Task: estimate the RPBE result for W substituting for Ru at the coincidence interface of RuAl(110) with Ti-terminated TiN(111) (one solute atom per 1.64 nm², matched at 13:21 surface cells, rotated by 11.3°, TiN strained by 1.7% and -1.2%) (remark: not checked against measurements; an idealized interface, with no sites tried inside the TiN).
Answer: min E$_{seg}$ vs. substitutional solute in bulk RuAl (E$_{seg}$ < 0: segregation favored) -0.01 eV

Task: estimate the RPBE result for Si_Al at the RuAl(110)//Ti(0001) CSL interface (1.26 nm² of interface per solute atom, supercell with 10:18 surface cells, rotation angle 5.3°, in-plane strains in Ti of -2.2% and -4.2%) (remark: not checked against measurements; an idealized interface, with no sites tried inside the Ti; a lower structure may exist; a lower, rearranged form isn't counted).
Answer: min E$_{seg}$ vs. substitutional solute in bulk RuAl (E$_{seg}$ < 0: segregation favored) -0.04 eV

Q: What does DFT-r2SCAN give for a Ni_Ru substitutional defect at the Σ7 (321)[$\bar{1}$11] symmetric tilt GB in RuAl (CsCl type) (solute swapped for a Ru atom 2.9 Å from the plane of the boundary, one per 1.00 nm² of boundary area) (remark: not checked against measurements)?
A: The segregation energy relative to a substitutional site in bulk RuAl (negative = favorable segregation) is 0.14 eV.

Task: estimate the DFT-r2SCAN result for the RuAl(110)/O-terminated α-quartz SiO$_2$(0001) coincidence interface with Ti substituted on Ru sites (Γ = 1/1.26 atoms/nm², 10:6 interface supercell, twisted by 0°, SiO$_2$ lattice strained 1.1% and -1%) (remark: not checked against measurements; an idealized interface, with no sites tried inside the SiO2; the partner has distorted; may not be fully relaxed; the host has moments that may be an artifact; the interface was relaxed in a higher electronic state).
Answer: min E$_{seg}$ vs. substitutional solute in bulk RuAl (E$_{seg}$ < 0: segregation favored) -2.35 eV